Calculated properties

r²SCAN+U predicts that BaMn2O9P2 (space group C2, no. 5) (for T = 600 K) has an a-axis lattice thermal conductivity of 2.2 W/m-K, a lattice contribution to the b-axis thermal conductivity of 1.4 W/m-K and a lattice thermal conductivity κl in the c direction of 0.80 W/m-K.